First-principles data

| Crystal | Symmetry | Method | Remark | Total magnetic moment per atom [μB per atom] |
|---|---|---|---|---|
| ZrMnFe3P2 | Pmn2_1, orthorhombic | DFT-r2SCAN | - | 0.0 |
| NaBaCd4 | F-43m | DFT-r2SCAN | - | 0.0 |
| Ca2FeO4 | P31m | r2SCAN+U | - | 0.0 |
| Hf2As4O13F2 | C2, monoclinic | r2SCAN+rVV10 | - | 0.0 |
| NaBiS2 | C2/c | r2SCAN+rVV10 | - | 0.0 |
| (AsCl3)(AsOCl3) | P-1 | PBE+D3 | - | 0.0 |
| monoclinic NdO(OH) | - | DFT-r2SCAN | 4f moments left out | 0.0 |
| Fe3Cr2F15 | C2/c, monoclinic | r2SCAN+U | - | 0.0 |
| tetragonal Ba2CoSi2O7 | - | DFT-r2SCAN | the magnetic order is undecided | 0.0 |
| NiMn2P3O9F3 | P63mc | r2SCAN+rVV10 | - | 0.0 |
| Ba4Mo13O14N7 | Pmna | DFT-r2SCAN | the magnetic order is undecided | 0.1 |
| AlB2-type MgB2 | P6/mmm | DFT-r2SCAN | - | 0.0 |
| CaCl2 | Fm-3m | DFT-HSE06 | - | 0.0 |
| BeCo2O4 | Pnma, orthorhombic | r2SCAN+U | - | 0.0 |
| GeVBr2Cl2 | I2_12_12_1, orthorhombic | r2SCAN+U | - | 0.0 |
| Cs2AgFeBr6 | Fm-3m | r2SCAN+U | - | 0.0 |
| Ba2SrCaO4 | P-3m1 | HSEsol | - | 0.0 |
| HoTiSi | P4/nmm, tetragonal | DFT-r2SCAN | 4f moments left out | 0.1 |
| Cs3Cu2O4 | Cmcm, orthorhombic | r2SCAN+rVV10 | - | 0.0 |
| Bi2CuO4 | Pnnm | DFT-r2SCAN | - | 0.0 |
| CsNiSb | Pnma, orthorhombic | DFT-r2SCAN | - | 0.0 |
| PdHfSe2 | P-3m1, trigonal | r2SCAN+rVV10 | - | 0.0 |
| Pd2AuZn | P4/mmm, tetragonal | DFT-r2SCAN | - | 0.0 |
| DyCo2Ge2 | I4/mmm, tetragonal | DFT-PBE | 4f moments left out | 0.0 |